Formula; Space group; Theory; Result
monoclinic AuBa4I2Br; P2/m; r2SCAN+rVV10; "Br 4p orbital occupancy per atom 5.8; band center ε_4p − E_F of occupied Br states -6.24 eV"
orthorhombic Ru3NbTi4; Pmmm; r2SCAN meta-GGA; "Ti 3d orbital occupancy per atom 2.8; band center ε_3d − E_F of occupied Ti states -2.02 eV; Nb 4d orbital occupancy per atom 4.5; band center ε_4d − E_F of occupied Nb states -1.69 eV; Ru 4d orbital occupancy per atom 7.4; band center ε_4d − E_F of occupied Ru states -2.63 eV"
triclinic Mn5SO12H8; P-1; r2SCAN+U; "Mn 3d orbital occupancy per atom 5.2; occupied Mn 3d band center relative to the valence band maximum -2.57 eV; H 1s orbital occupancy per atom 0.3; occupied H 1s band center relative to the valence band maximum -7.29 eV; S 3p orbital occupancy per atom 1.2; occupied S 3p band center relative to the valence band maximum -8.20 eV"
tetragonal InPt4Ba2As3; P-4m2; r2SCAN meta-GGA; "In 5p orbital occupancy per atom 2.0; As 4s orbital occupancy per atom 1.7; band center ε_4s − E_F of occupied As states -11.43 eV; As 4p orbital occupancy per atom 3.7; band center ε_4p − E_F of occupied As states -4.01 eV"
orthorhombic NiCoMg2Ge2; Ibam; r2SCAN meta-GGA; "Co 3d orbital occupancy per atom 8.0; band center ε_3d − E_F of occupied Co states -2.23 eV; Ni 3d orbital occupancy per atom 8.9; band center ε_3d − E_F of occupied Ni states -2.22 eV; Ge 4s orbital occupancy per atom 1.6; band center ε_4s − E_F of occupied Ge states -9.23 eV"
rhombohedral Cu2Pt7Y3; R-3m; r2SCAN meta-GGA; "Y 4d orbital occupancy per atom 2.0; band center ε_4d − E_F of occupied Y states -3.07 eV; Pt 5d orbital occupancy per atom 9.0; band center ε_5d − E_F of occupied Pt states -3.52 eV; Cu 3d orbital occupancy per atom 9.7; band center ε_3d − E_F of occupied Cu states -2.76 eV"
Ba6In2NF; Fm-3m; r2SCAN+rVV10; "N 2p orbital occupancy per atom 4.8; band center ε_2p − E_F of occupied N states -2.02 eV; F 2p orbital occupancy per atom 5.7; band center ε_2p − E_F of occupied F states -7.09 eV"
orthorhombic Ni5Sc12Sb; Immm; r2SCAN meta-GGA; "Sc 3d orbital occupancy per atom 1.9; band center ε_3d − E_F of occupied Sc states -1.52 eV; Ni 3d orbital occupancy per atom 8.9; band center ε_3d − E_F of occupied Ni states -2.32 eV; Sb 5s orbital occupancy per atom 1.6; band center ε_5s − E_F of occupied Sb states -10.29 eV"
orthorhombic AlIr2NiZr3Mg2; Amm2; r2SCAN meta-GGA; "Zr 4d orbital occupancy per atom 3.2; band center ε_4d − E_F of occupied Zr states -2.44 eV; Ni 3d orbital occupancy per atom 9.0; band center ε_3d − E_F of occupied Ni states -2.01 eV; Ir 5d orbital occupancy per atom 8.1; band center ε_5d − E_F of occupied Ir states -3.10 eV"
trigonal NbTi3La3Ba2O15; P3c1; r2SCAN meta-GGA; "Ti 3d orbital occupancy per atom 2.0; occupied Ti 3d band center relative to the valence band maximum -2.77 eV; Nb 4d orbital occupancy per atom 2.6; occupied Nb 4d band center relative to the valence band maximum -3.37 eV; O 2p orbital occupancy per atom 4.9; occupied O 2p band center relative to the valence band maximum -1.88 eV"
Ba6IrS2I3; C2/m; r2SCAN+rVV10; "Ba 5p orbital occupancy per atom 6.0; band center ε_5p − E_F of occupied Ba states -14.68 eV; Ir 5d orbital occupancy per atom 8.8; band center ε_5d − E_F of occupied Ir states -2.32 eV; S 3p orbital occupancy per atom 5.4; band center ε_3p − E_F of occupied S states -3.99 eV"
monoclinic TiScSe3; C2/m; r2SCAN meta-GGA; "Sc 3d orbital occupancy per atom 1.7; Ti 3d orbital occupancy per atom 2.7; band center ε_3d − E_F of occupied Ti states -2.65 eV; Se 4p orbital occupancy per atom 4.7; band center ε_4p − E_F of occupied Se states -3.48 eV"
TaMoAu; P21/m; r2SCAN meta-GGA; "Ta 5d orbital occupancy per atom 3.9; band center ε_5d − E_F of occupied Ta states -2.79 eV; Mo 4d orbital occupancy per atom 5.2; band center ε_4d − E_F of occupied Mo states -2.63 eV; Au 5d orbital occupancy per atom 9.5; band center ε_5d − E_F of occupied Au states -5.62 eV"
C20H16F2Ge; Cc; r2SCAN+rVV10; "Ge 4s orbital occupancy per atom 1.0; occupied Ge 4s band center relative to the valence band maximum -8.56 eV; Ge 4p orbital occupancy per atom 1.9; occupied Ge 4p band center relative to the valence band maximum -2.71 eV; C 2p orbital occupancy per atom 2.9; occupied C 2p band center relative to the valence band maximum -3.77 eV"
orthorhombic Fe2Y5S2; Cmcm; r2SCAN meta-GGA; "Y 4d orbital occupancy per atom 2.1; band center ε_4d − E_F of occupied Y states -2.08 eV; Fe 3d orbital occupancy per atom 6.8; band center ε_3d − E_F of occupied Fe states -2.24 eV; S 3p orbital occupancy per atom 4.7; band center ε_3p − E_F of occupied S states -4.86 eV"
hexagonal Bi2MnTi6; P-62m; r2SCAN meta-GGA; "Bi 6p orbital occupancy per atom 3.8; band center ε_6p − E_F of occupied Bi states -3.73 eV"
triclinic PdLi2P4O12; P-1; r2SCAN meta-GGA; "Pd 4d orbital occupancy per atom 8.5; occupied Pd 4d band center relative to the valence band maximum -1.12 eV; P 3p orbital occupancy per atom 1.1; occupied P 3p band center relative to the valence band maximum -6.63 eV; O 2p orbital occupancy per atom 4.9; occupied O 2p band center relative to the valence band maximum -3.98 eV"
magnesite (magnesium carbonate); R-3c; r2SCAN meta-GGA; "C 2p orbital occupancy per atom 1.4; occupied C 2p band center relative to the valence band maximum -5.98 eV; O 2p orbital occupancy per atom 4.9; occupied O 2p band center relative to the valence band maximum -3.12 eV"
monoclinic Rh2Co3Se8; C2/m; r2SCAN meta-GGA; "Co 3d orbital occupancy per atom 7.7; band center ε_3d − E_F of occupied Co states -1.94 eV; Rh 4d orbital occupancy per atom 8.0; band center ε_4d − E_F of occupied Rh states -2.76 eV; Se 4p orbital occupancy per atom 4.3; band center ε_4p − E_F of occupied Se states -3.58 eV"
orthorhombic In2NiSc; Cmcm; r2SCAN meta-GGA; "In 5p orbital occupancy per atom 2.4; band center ε_5p − E_F of occupied In states -3.11 eV"
monoclinic Sm4N2S3; C2/m; r2SCAN meta-GGA; "Sm 5d orbital occupancy per atom 1.7; occupied Sm 5d band center relative to the valence band maximum -2.39 eV; N 2p orbital occupancy per atom 4.0; occupied N 2p band center relative to the valence band maximum -1.16 eV; S 3p orbital occupancy per atom 4.8; occupied S 3p band center relative to the valence band maximum -2.43 eV"
monoclinic Ca2SrSi6; C2/m; r2SCAN meta-GGA; "Si 3p orbital occupancy per atom 3.2; band center ε_3p − E_F of occupied Si states -3.80 eV"
hexagonal TlZnLa; P63/mmc; r2SCAN meta-GGA; "Tl 6s orbital occupancy per atom 1.4; band center ε_6s − E_F of occupied Tl states -6.97 eV; Tl 6p orbital occupancy per atom 2.7; band center ε_6p − E_F of occupied Tl states -1.70 eV"
Ra2AmOsO6; Fm-3m; r2SCAN meta-GGA; "O 2p orbital occupancy per atom 5.0; band center ε_2p − E_F of occupied O states -4.07 eV"